Computed values

According to HSE06, BaLa2Co (space group P-3m1) has a bulk modulus K of 22 GPa.
At the PET-OMat-S (machine-learned potential) level, Ag2AlGaCl2Br6 (space group P1) shows a bulk modulus K of 5 GPa.
According to PET-OMAD-S (machine-learned potential), BaScAuTe3 (space group P21/m) has a bulk modulus K of 40 GPa.
According to SevenNet-0 (machine-learned potential), Ni2CuIn2 (space group P-3m1) has a bulk modulus K of 121 GPa.
According to PBEsol, In5AlN4P2 (space group P3m1) has a bulk modulus K of 104 GPa.
At the PET-OMAD-S (machine-learned potential) level, YGeS (space group P4/nmm) shows a bulk modulus K of 83 GPa.
At the PET-OMat-S (machine-learned potential) level, Y5Au4Al (space group P4/mmm) shows a bulk modulus K of 76 GPa.
According to EAM (force field), TiAgAl2 (space group I-4m2) (remark: doubtful: it relaxed to a cell whose proportions differ from the given one's by over 8%) has a bulk modulus K of 82 GPa.
At the PET-OMat-S (machine-learned potential) level, MgScRuIrZn2 (space group P1) shows a bulk modulus K of 122 GPa.
According to PBEsol, ZrPtPd2 (space group Cmcm) has a bulk modulus K of 212 GPa.
According to r2SCAN, Hf3Zr3GaBi2 (space group P-62m) has a bulk modulus K of 112 GPa.
At the PET-MAD-S 1.6 (machine-learned potential) level, SrCuZn2Ga (space group Imm2) shows a bulk modulus K of 60 GPa.
According to PBEsol, Fe5Ir (space group P4/mmm) has a bulk modulus K of 206 GPa.
According to PBEsol, Pt4Cu5 (space group I4/mmm) has a bulk modulus K of 221 GPa.
At the MACE-MPA-0 (machine-learned potential) level, Y3MnAl3Si2 (space group P-62m) (remark: not the ground state) shows a bulk modulus K of 83 GPa.
According to MACE-MPA-0 (machine-learned potential), Ta2WSi2 (space group P4/mbm) has a bulk modulus K of 302 GPa.